DFT results

K2MoCl4Br2 (I4/mmm) by HSE06 hybrid DFT => largest on-site spin moment 1.515 μB
ordered KSe0.5S0.5 (P6_3mc), (0001) biaxial strain, ε = +3% by r2SCAN meta-GGA (remark: without LO-TO splitting) => highest-frequency Γ mode without LO–TO splitting 359 cm⁻¹
BaAg2S2 (I4_1/amd) by HSE06 hybrid DFT => minimum optical phonon frequency ω_min at the Γ point (imaginary modes negative) 26.44 cm⁻¹
rock-salt CaSe (Fm-3m) by SCAN => volume 26.1 A^3/atom
HfGeSe4 (I4_1/a), ε_[100] = -1.2%, uniaxial by r2SCAN meta-GGA => electronic density of states near the Fermi level (within about 0.4 eV) 0.221 states/eV per atom, strain energy 1.079 meV/atom, applied uniaxial stress (σ > 0 for tension) -1.281 GPa
CsNaHgO2 (I4mm) by DFT (PBEsol) => harmonic mean of the directional hole effective masses 1.440 m_0
K2PbSnSb2 (P3m1) by r2SCAN meta-GGA => computed direct gap E_g,dir 0.610 eV
HfTi2SnC4 (P3m1) by optB88-vdW (remark: doubtful) => electron band mass 0.49 m_0